Simulation summary

## Ca4PS2Cl (space group I4/mmm, #139)
r2SCAN meta-GGA results
field gradient Vzz (Cl): 0.39 ×10²¹ V/m²
field gradient's asymmetry (Cl): 0.00
quadrupole coupling size (Cl): 0.764 MHz
highest NQR line (Cl): 0.382 MHz

## Rb3SrNp2O9 (space group P3m1, #156)
r²SCAN+U results
field gradient Vzz (Sr): -1.99 ×10²¹ V/m²
field gradient's asymmetry (Sr): 0.00
quadrupole coupling size (Sr): 14.7 MHz
highest NQR line (Sr): 2.45 MHz

## C16H13Br4N (space group P-1)
r²SCAN+rVV10 results
field gradient Vzz (N): -8.32 ×10²¹ V/m²
field gradient's asymmetry (N): 0.02
quadrupole coupling size (N): 4.11 MHz
highest NQR line (N): 3.11 MHz

## Ca2IrAl3 (space group P63/mmc, #194)
r2SCAN meta-GGA results
field gradient Vzz (Ca): 2.64 ×10²¹ V/m²
field gradient's asymmetry (Ca): 0.00
quadrupole coupling size (Ca): 2.60 MHz
highest NQR line (Ca): 0.558 MHz
field gradient Vzz (Al): -2.48 ×10²¹ V/m²
field gradient's asymmetry (Al): 0.42

## CoGaAlS4 (space group P4122, #91)
r2SCAN meta-GGA results
field gradient Vzz (Co): -11.8 ×10²¹ V/m²
field gradient's asymmetry (Co): 0.33
quadrupole coupling size (Co): 120 MHz
highest NQR line (Co): 25.4 MHz
field gradient Vzz (Ga): -1.45 ×10²¹ V/m²
field gradient's asymmetry (Ga): 0.95

## LaScTe3 (space group Pnma, #62)
r²SCAN+rVV10 results
field gradient Vzz (La): -7.66 ×10²¹ V/m²
field gradient's asymmetry (La): 0.10
quadrupole coupling size (La): 38.2 MHz
highest NQR line (La): 8.17 MHz
field gradient Vzz (Sc): 1.41 ×10²¹ V/m²
field gradient's asymmetry (Sc): 0.25

## CsRe(H3PO4)(HPO4)2 (space group P-1)
r2SCAN meta-GGA results
field gradient Vzz (Cs): -3.35 ×10²¹ V/m²
field gradient's asymmetry (Cs): 0.13
quadrupole coupling size (Cs): 0.278 MHz
highest NQR line (Cs): 0.059 MHz
field gradient Vzz (Re): 26.4 ×10²¹ V/m²
field gradient's asymmetry (Re): 0.15

## AgTe4Se7 (space group Cm, #8)
r²SCAN+rVV10 results
field gradient Vzz (Ag): -9.20 ×10²¹ V/m²
field gradient's asymmetry (Ag): 0.12

## TaV2Pt (space group Ama2)
r2SCAN meta-GGA results
field gradient Vzz (Ta): 14.7 ×10²¹ V/m²
field gradient's asymmetry (Ta): 0.44
quadrupole coupling size (Ta): 1130 MHz
highest NQR line (Ta): 237 MHz

## CsAlP2SeS6 (space group C2, #5)
r²SCAN+rVV10 results
field gradient Vzz (Cs): 6.52 ×10²¹ V/m²
field gradient's asymmetry (Cs): 0.72
quadrupole coupling size (Cs): 0.541 MHz
highest NQR line (Cs): 0.110 MHz
field gradient Vzz (Al): -0.60 ×10²¹ V/m²
field gradient's asymmetry (Al): 0.31

## Ce3Ni2Ga2 (space group Pbcm, #57)
r2SCAN meta-GGA results
field gradient Vzz (Ni): 9.34 ×10²¹ V/m²
field gradient's asymmetry (Ni): 0.09
quadrupole coupling size (Ni): 36.6 MHz
highest NQR line (Ni): 18.3 MHz

## CaPd2 (space group P63/mmc)
r2SCAN meta-GGA results
field gradient Vzz (Ca): -0.12 ×10²¹ V/m²
field gradient's asymmetry (Ca): 0.00
quadrupole coupling size (Ca): 0.118 MHz
highest NQR line (Ca): 0.025 MHz

## Ba6Ga2O (space group P21/c)
r2SCAN meta-GGA results
field gradient Vzz (Ga): 2.77 ×10²¹ V/m²
field gradient's asymmetry (Ga): 0.52
quadrupole coupling size (Ga): 11.5 MHz
highest NQR line (Ga): 5.98 MHz
field gradient Vzz (O): -0.39 ×10²¹ V/m²
field gradient's asymmetry (O): 0.48

## Tl3Cu2Br2Cl5 (space group I4/mmm, #139)
r²SCAN+U+rVV10 results
field gradient Vzz (Cu): 7.42 ×10²¹ V/m²
field gradient's asymmetry (Cu): 0.00
quadrupole coupling size (Cu): 39.5 MHz
highest NQR line (Cu): 19.7 MHz
field gradient Vzz (Br): 27.5 ×10²¹ V/m²
field gradient's asymmetry (Br): 0.00

## Zn2(BO3)Br (space group R-3c, #167)
r2SCAN meta-GGA results
field gradient Vzz (Br): 37.3 ×10²¹ V/m²
field gradient's asymmetry (Br): 0.00
quadrupole coupling size (Br): 279 MHz
highest NQR line (Br): 139 MHz

## ScCm2TaO7 (space group Imma, #74)
r2SCAN meta-GGA results
field gradient Vzz (Sc): 4.66 ×10²¹ V/m²
field gradient's asymmetry (Sc): 0.53
quadrupole coupling size (Sc): 24.8 MHz
highest NQR line (Sc): 5.15 MHz
field gradient Vzz (Ta): 28.7 ×10²¹ V/m²
field gradient's asymmetry (Ta): 0.31

## BaMgZn (space group C2/m, #12)
r2SCAN meta-GGA results
field gradient Vzz (Ba): -6.62 ×10²¹ V/m²
field gradient's asymmetry (Ba): 0.36
quadrupole coupling size (Ba): 37.8 MHz
highest NQR line (Ba): 19.3 MHz
field gradient Vzz (Mg): 1.05 ×10²¹ V/m²
field gradient's asymmetry (Mg): 0.48

## YBC (space group C2/m, #12)
r2SCAN meta-GGA results
field gradient Vzz (Y): 3.45 ×10²¹ V/m²
field gradient's asymmetry (Y): 0.01
field gradient Vzz (B): -2.91 ×10²¹ V/m²
field gradient's asymmetry (B): 0.02
quadrupole coupling size (B): 2.85 MHz
highest NQR line (B): 1.43 MHz

## LaCuFeO4(O2) (space group P1, #1)
r²SCAN+U results
field gradient Vzz (La): 20.0 ×10²¹ V/m²
field gradient's asymmetry (La): 0.54
quadrupole coupling size (La): 99.7 MHz
highest NQR line (La): 20.7 MHz
field gradient Vzz (Cu): -11.5 ×10²¹ V/m²
field gradient's asymmetry (Cu): 0.72

## C12H21F2NO3S (space group P21, #4)
r²SCAN+rVV10 results
field gradient Vzz (N): -10.5 ×10²¹ V/m²
field gradient's asymmetry (N): 0.26
quadrupole coupling size (N): 5.21 MHz
highest NQR line (N): 4.24 MHz
field gradient Vzz (S): -20.2 ×10²¹ V/m²
field gradient's asymmetry (S): 0.49

## ScW2Al4 (space group I4/mmm)
r2SCAN meta-GGA results
field gradient Vzz (Al): -3.30 ×10²¹ V/m²
field gradient's asymmetry (Al): 0.31
quadrupole coupling size (Al): 11.7 MHz
highest NQR line (Al): 3.44 MHz

## La4Rh3Ge (space group Pmm2)
r2SCAN meta-GGA results
field gradient Vzz (Ge): -5.23 ×10²¹ V/m²
field gradient's asymmetry (Ge): 0.21
quadrupole coupling size (Ge): 24.8 MHz
highest NQR line (Ge): 4.11 MHz

## Sc4NiPt2Zn (space group R-3m, #166)
r2SCAN meta-GGA results
field gradient Vzz (Ni): 0.32 ×10²¹ V/m²
field gradient's asymmetry (Ni): 0.00
quadrupole coupling size (Ni): 1.26 MHz
highest NQR line (Ni): 0.632 MHz
field gradient Vzz (Zn): -0.48 ×10²¹ V/m²
field gradient's asymmetry (Zn): 0.00

## Y2TiRuSi2 (space group P-4m2)
r2SCAN meta-GGA results
field gradient Vzz (Ru): 0.03 ×10²¹ V/m²
field gradient Vzz (Si): -1.73 ×10²¹ V/m²
field gradient's asymmetry (Si): 0.73

## P (space group Imma)
r2SCAN meta-GGA results
field gradient Vzz (P): -2.02 ×10²¹ V/m²
field gradient's asymmetry (P): 0.66

## MoGeAs (space group C2/m, #12)
r2SCAN meta-GGA results
field gradient Vzz (Mo): -7.58 ×10²¹ V/m²
field gradient's asymmetry (Mo): 0.17
quadrupole coupling size (Mo): 4.03 MHz
highest NQR line (Mo): 1.20 MHz
field gradient Vzz (Ge): -6.58 ×10²¹ V/m²
field gradient's asymmetry (Ge): 0.77

## WSb2O6 (space group P21, #4)
r2SCAN meta-GGA results
field gradient Vzz (W): -25.9 ×10²¹ V/m²
field gradient's asymmetry (W): 0.87

## CsCdRhF6 (space group Imma, #74)
r2SCAN meta-GGA results
field gradient Vzz (Cs): 0.62 ×10²¹ V/m²
field gradient's asymmetry (Cs): 0.53
quadrupole coupling size (Cs): 0.051 MHz
highest NQR line (Cs): 0.011 MHz
field gradient Vzz (Cd): -6.18 ×10²¹ V/m²
field gradient's asymmetry (Cd): 0.99

## ScTiRh (space group P4/nmm, #129)
r2SCAN meta-GGA results
field gradient Vzz (Sc): 0.97 ×10²¹ V/m²
field gradient's asymmetry (Sc): 0.00
quadrupole coupling size (Sc): 5.15 MHz
highest NQR line (Sc): 1.10 MHz
field gradient Vzz (Ti): 0.90 ×10²¹ V/m²
field gradient's asymmetry (Ti): 0.00

## Co2FeSe4 (space group C2/m, #12)
r2SCAN meta-GGA results
field gradient Vzz (Co): 1.39 ×10²¹ V/m²
field gradient's asymmetry (Co): 0.14
quadrupole coupling size (Co): 14.1 MHz
highest NQR line (Co): 3.01 MHz
field gradient Vzz (Fe): 12.0 ×10²¹ V/m²
field gradient's asymmetry (Fe): 0.14

## Sr2CdUS5 (space group Cmc21)
r²SCAN+rVV10 results
field gradient Vzz (Cd): 16.1 ×10²¹ V/m²
field gradient's asymmetry (Cd): 0.59

## Cu5Si (space group P-62m, #189)
r2SCAN meta-GGA results
field gradient Vzz (Si): -0.71 ×10²¹ V/m²
field gradient's asymmetry (Si): 0.00